Calculated properties

GGA-PBE run on cubic stannic oxide (#205), +2% equibiaxial strain in (111) finished: unit cell dimension a = 5.219 Å, calculated density = 7.049 g/cc, mean NN distance = 2.113 Å, shortest bond length from O to its first coordination sphere = 2.100 Å, longest center-to-vertex distance in the O coordination polyhedron = 2.155 Å, (111) out-of-plane strain = -1.508 % [experiment: unstrained SnO2 (cassiterite, P42/mnm): density = 6.992 g/cm³ (X-ray density)]
GGA-PBE run on VZr3N4 (#65) finished: calculated density = 6.890 g/cc, mean NN distance = 2.237 Å, unit cell dimension a = 6.327 Å, b lattice parameter = 9.004 Å, lattice constant c = 3.221 Å, mean V-site bond distance (CN = 6) = 2.223 Å
PBE+D3(BJ) run on CdSbS3 (#12) finished: orientationally averaged effective hole mass (harmonic average) = 0.597 m₀
HSE03 run on ScCu3Ga2O6 (#12), fixed ScCu3In2O6 cell finished: calculated band gap = 1.97 eV